Calculated properties

Mo3N4 (space group P63/m) | r2SCAN | bulk elastic modulus: 220 GPa
tetragonal copper zinc telluride (Cu3ZnTe4) (space group I-42m) | r2SCAN | bulk elastic modulus: 58 GPa
orthorhombic aluminium tetraoxycarbide (space group Cmc21) | r2SCAN | bulk elastic modulus: 138 GPa
Sr3Eu3Mg2Si4O16 (space group P2/c) | r2SCAN | bulk elastic modulus: 111 GPa
trigonal magnesium beryllium phosphide (MgBe2P2) (space group P-3m1) | r²SCAN+rVV10 | bulk elastic modulus: 95 GPa
triclinic silver magnesium cadmium iodide (Ag2Mg5Cd3I18) (space group P1) | r²SCAN+rVV10 | bulk elastic modulus: 20 GPa
monoclinic BeTaBO5 (space group P21/c) | r2SCAN | bulk elastic modulus: 195 GPa
hexagonal titanium tantalum carbide (TiTaC2) (space group P63/mmc) | r2SCAN | bulk elastic modulus: 297 GPa
monoclinic BeSiB2S6 (space group C2) | r²SCAN+rVV10 | bulk elastic modulus: 81 GPa
Ba3Ta5O15 (space group P4/mbm) | r2SCAN | bulk elastic modulus: 188 GPa
tetragonal molybdenum sulfide (Mo2S) (space group P4/nmm) | r2SCAN | bulk elastic modulus: 73 GPa
Na5Pr4Ge4O16F (space group I-4) | r2SCAN | bulk elastic modulus: 88 GPa